Formula	Space group	Case	Theory	Result
A15 Nb3Pt	-	+3% biaxial strain in the (111) plane	PET-OMAD-S (machine-learned potential)	total energy per atom referenced to zero strain 22.39 meV per atom; mean in-plane stress σ∥ (positive = tensile) 6.907 GPa
Br1 Ca1 Sb1	Fmmm, #69	-	DFT-r2SCAN	mean density of states in a window of roughly ±0.2 eV centred on EF 0.233 states/eV per atom
Ag-Cu-In compound AgCuIn	I4mm, #107	-	DFT-PBE	mean density of states in a window of roughly ±0.2 eV centred on EF 0.267 states/eV per atom; mean carrier speed at the Fermi energy 11.70 10⁵ m/s
MnZnO2 (manganese zinc oxide)	I4_1/amd, #141	-	MACE-MPA-0 (machine-learned potential)	min. optical phonon freq. at Γ (imag. as negative) 131.0 1/cm
PbSnAs2 (lead tin arsenide)	R3m, #160	-	PBE+D3	calculated band-gap energy 0.0 eV
RbLaRu2O6 (rubidium lanthanum ruthenium oxide)	P4/mmm, #123	-	SevenNet-l3i5 (machine-learned potential)	enthalpy of formation -1.6 eV atom⁻¹
As4 S1 Se1	P3m1, #156	-	rev-vdW-DF2	enthalpy of formation -0.1 eV atom⁻¹
In8Se5S3	P3m1	-	HSE06@PBE	calculated band-gap energy 1.0 eV